{"compound": "Ga3Al3N5P", "space_group": "Pmm2", "method": "DFT-LDA", "N(E) within ~0.4 eV of EF [states/eV per atom]": 0.042}
{"compound": "CoBaC2O6", "space_group": "No. 166", "system": "ferromagnetic", "method": "DFT (r2SCAN)", "cell volume per atom [Å³/atom]": 12}
{"compound": "RhBaSeO6", "space_group": "No. 149", "system": "in the unit cell of BaRhTeO6", "method": "DFT (PBEsol)", "remark": "doubtful: the average over energy may be far from the value at the Fermi level itself, and can even change the other way", "N(E) within ~0.2 eV of EF [states/eV per atom]": 0.540}
{"compound": "CrInCs2Cl6", "space_group": "No. 225", "method": "DFT (PBEsol)", "remark": "not the ground state", "net spin moment [μ_B/atom]": 0.3}
{"compound": "WTi3N6", "space_group": "No. 36", "method": "PET-OMAD-S (machine-learned potential)", "cell volume per atom [Å³/atom]": 10}
{"compound": "YSc2AlN4", "space_group": "C2/m", "system": "+2% biaxial strain in the (010) plane", "method": "DFT (r2SCAN)", "maximum first-shell Sc–neighbour separation r_max [angstrom]": 2.426, "lattice strain Δd/d0 of the (010) planes [%]": -0.890}
{"compound": "Cu2PtPdO4", "space_group": "No. 10", "method": "MACE-MPA-0 (machine-learned potential)", "remark": "without LO-TO splitting", "highest phonon wavenumber at q = 0 (without LO–TO splitting) [cm⁻¹]": 464}
{"compound": "Pt16BiAs", "space_group": "C2/m", "method": "hybrid DFT (HSE06)", "computed bandgap energy [eV]": 0.0}